compound; space group; method; bulk modulus K [GPa]
Co4PdPt3; I4/mmm; DFT-PBEsol; 241
CuRuZn2; P4/mmm; DFT-HSE06; 159